Computed values

indium gallium oxide (amorphous, 3 In per 1 Ga), O atom (bonded to 2 In and 1 Ga; 3.12 Å from the defect) at an O vacancy (charge +2; the missing O was bonded to 3 In; nearest metals In at 2.3 Å, In at 2.5 Å, In at 2.6 Å, In at 2.6 Å and Ga at 3.5 Å) by HSE06 on r²SCAN geometries (remark: such values missed their lab check; a learned potential made the glass; the sign means little, as η is near 1) → ¹⁷O quadrupole coupling C_Q (eQV_zz/h) 4.94 MHz
indium gallium oxide (amorphous, 1 In per 1 Ga), O atom (bonded to 3 In and 1 Ga; 3.01 Å from the defect) at an O vacancy holding one H (charge +1; as H on metal; the missing O was bonded to 1 In and 2 Ga; nearest metals Ga at 1.7 Å, In at 2.2 Å, Ga at 2.8 Å, In at 3.4 Å and Ga at 3.6 Å) by r2SCAN meta-GGA (remark: such values missed their lab check; a learned potential made the glass; includes a lasting rearrangement of the glass) → ¹⁷O quadrupole coupling C_Q (eQV_zz/h) 3.02 MHz, electric-field-gradient (EFG) asymmetry η 0.61
amorphous mixed oxide of indium, gallium and zinc in the atomic proportions 4:1:1, O atom (bonded to 2 In, 1 Ga and 1 Zn; 3.15 Å from the defect) at an O vacancy (charge +2; the missing O was bonded to 2 In and 2 Zn; nearest metals In at 2.0 Å, Zn at 2.4 Å, In at 2.7 Å, Zn at 2.8 Å and In at 3.4 Å) by LAK on r²SCAN geometries (remark: such values missed their lab check; a learned potential made the glass; includes a lasting rearrangement of the glass) → ¹⁷O quadrupole coupling C_Q (eQV_zz/h) -1.03 MHz
amorphous mixed oxide of indium, gallium and zinc in the atomic proportions 1:2:1, O atom (bonded to 1 In, 2 Ga and 1 Zn; 3.28 Å from the defect) at an O vacancy (charge 0; the missing O was bonded to 3 Ga; nearest metals Ga at 1.6 Å, Ga at 1.8 Å, Ga at 2.4 Å, Zn at 2.7 Å and Ga at 3.5 Å) by HSE06 on r²SCAN geometries (remark: such values missed their lab check; a learned potential made the glass) → ¹⁷O quadrupole coupling C_Q (eQV_zz/h) 1.66 MHz
amorphous mixed oxide of indium, gallium and zinc in the atomic proportions 10:1:1, O atom (bonded to 3 In; 3.35 Å from the defect) at interstitial H (charge +1; as a hydroxyl; nearest metals In at 2.6 Å, In at 2.7 Å, In at 2.7 Å, Ga at 2.9 Å and In at 3.0 Å) by HSE06 on r²SCAN geometries (remark: such values missed their lab check; a learned potential made the glass) → ¹⁷O quadrupole coupling C_Q (eQV_zz/h) 6.25 MHz
amorphous mixed oxide of indium, gallium and zinc in the atomic proportions 5:1:6, O atom (bonded to 1 In and 3 Zn; 2.51 Å from the defect) at an O vacancy holding one H (charge -1; as H on metal; the missing O was bonded to 2 In and 2 Zn; nearest metals In at 1.6 Å, In at 1.9 Å, In at 2.5 Å, Zn at 2.5 Å and Zn at 2.8 Å) by r2SCAN meta-GGA (remark: such values missed their lab check; a learned potential made the glass; it may ionize in a larger cell; metals trap two of the electrons, and in HSE06 such forms are almost never as stable as charge +1; includes a lasting rearrangement of the glass) → ¹⁷O quadrupole coupling C_Q (eQV_zz/h) 2.30 MHz, electric-field-gradient (EFG) asymmetry η 0.78
amorphous mixed oxide of indium, gallium and zinc in the atomic proportions 2:3:1, O atom (bonded to 2 In and 1 Ga; 2.86 Å from the defect) at interstitial H (charge +1; as a hydroxyl; nearest metals Ga at 2.6 Å, In at 2.6 Å, Ga at 2.7 Å, In at 2.8 Å and In at 3.0 Å) by r2SCAN meta-GGA (remark: such values missed their lab check; a learned potential made the glass) → ¹⁷O quadrupole coupling C_Q (eQV_zz/h) 4.70 MHz, electric-field-gradient (EFG) asymmetry η 0.69
indium zinc oxide (amorphous, 1 In per 1 Zn), O atom (bonded to 4 In at 2.16 to 2.48 Å), defect-free, melt-quenched sample 2 by HSE06 on r²SCAN geometries (remark: such values missed their lab check; a learned potential made the glass) → ¹⁷O quadrupole coupling C_Q (eQV_zz/h) 3.17 MHz